DFT results

1. β-Si3N4(0001) with 6.0 NH2/nm² and 6.0 NH/nm², band of the symmetric N-H stretch of weakly hydrogen-bonded NH2 bonded to Si (one mode per cell) at the reacting site after the step N-H* + SiMe2(NMe2)2 → N-SiMe2(NMe2)* + HNMe2, 1.5 nm² cell: r2SCAN+rVV10 (remark: such values missed their lab check in r2SCAN+rVV10; the product may have lower forms) harmonic wavenumber 3463 cm-1, harmonic wavenumber with D in place of H 2507 cm-1
2. quartz (silica) (P3_221), Mg_Si–B_Si center, charge 0, C1 symmetry, local vibrational mode: the highest of 4: HSE06 at r2SCAN's lattice (remark: its lab check passed, but had no case like this) harmonic wavenumber 1409 cm-1
3. (001) face of silicon (2×1 structure, rest of the surface covered with H), band of the rock of SnH3 bonded to Ge (2 modes per cell) at the reacting site after the step SnH4(g) → SnH3* + H* (at the two atoms of one dimer (bare Ge and bare Ge)), 2.4 nm² cell: rev-vdW-DF2 (remark: the product may have lower forms) harmonic wavenumber (intensity-weighted mean) 358 cm-1
4. (0001)-oriented α-Al2O3 with a hydroxylated surface (15.3 bridging OH sites/nm²), band of the umbrella of CH3 bonded to O (3 modes per cell) at the reacting site after the step O-H* + Hf(OMe)4 → O-Hf(OMe)3* + MeOH, 1.4 nm² cell: r2SCAN+rVV10 (remark: such values missed their lab check in r2SCAN+rVV10; the product may have lower forms) harmonic wavenumber (intensity-weighted mean) 1458 cm-1, harmonic wavenumber with D in place of H 1072 cm-1
5. hydroxylated (-111) surface of monoclinic HfO2 with 2.3 terminal OH/nm² and 2.3 bridging OH/nm², band of the bend of OH bonded to two Hf (one mode per cell) at the reacting site after the step OH* + CF3COOH → O2CCF3* + H2O, 1.3 nm² cell: rev-vdW-DF2 (remark: such values missed their lab check in r2SCAN+rVV10; the product may have lower forms) harmonic wavenumber 749 cm-1
6. Ge(001)(2×1)-H, band of the twist of GeH2 bonded to two Ge (mixed with the wag of GeH2 bonded to two Ge; 2 modes per cell) at the reacting site before the step H* + H* → H2(g) (with both atoms from the first of two neighbouring top atoms that aren't dimerised (GeH-H and GeH-H); each site atom also has an outer H), 2.6 nm² cell: PBEsol harmonic wavenumber (intensity-weighted mean) 544 cm-1
7. clean Si0.5Ge0.5(001)-2×1, band of the Si-Si stretch of SiH3 bonded to Si (mixed with the motion of the slab's own bonds; one mode per cell) at the reacting site after the step SiH4(g) → SiH3* + H* (at the two atoms of one dimer (bare Si and bare Si)), 2.5 nm² cell: r2SCAN+rVV10 (remark: the product may have lower forms) harmonic wavenumber 466 cm-1